{"formula": "boron carbide", "sg": "Cm, No. 8", "case": "substitutional Te impurity at the C site, at the 2a Wyckoff position with 6 B nearest neighbours, average distance 1.74 Å", "xc": "HSE06 hybrid DFT", "d_min(Te–B), q = +2 [Å]": 1.96, "off-centre displacement of the Te atom at charge +2 [Å]": 0.27, "d_min(Te–B), q = 0 [Å]": 2.00, "off-centre displacement of the Te atom at charge 0 [Å]": 0.37, "d_min(Te–B), q = -2 [Å]": 2.06, "off-centre displacement of the Te atom at charge -2 [Å]": 0.99}